ordered GaSe0.5S0.5 (P-6m2), substitutional Si on the Ga site (Si_Ga) (next to 1 Ga and 3 S), sublattice concentration 1/16
functional: MACE-MPA-0+D3(BJ) (machine-learned potential)
substitution energy E_sub: 0.80 eV

LiCo2 (P63/mmc), Fe substituting for Co (site 1 of 2), 1 in 24
functional: DFT (PBEsol)
substitution energy E_sub: 0.03 eV